Calculated properties

Formula & System & Theory & Remark & SD over atoms of the Zn 1s chemical shift (initial state) [eV] & Most negative Zn 1s core-level binding-energy shift from the average (initial-state approximation) [eV] & Maximum ΔE$_B$(Zn 1s) (initial-state, relative to the atoms' mean) [eV] \\
\hline
amorphous In-Ga-Zn-O (In:Ga:Zn = 1:2:1) & 18 Zn atoms, non-defective cell, melt-quench realization 5 & r2SCAN meta-GGA & not checked against measurements; a learned potential made the glass & 0.38 & -0.66 & 0.60 \\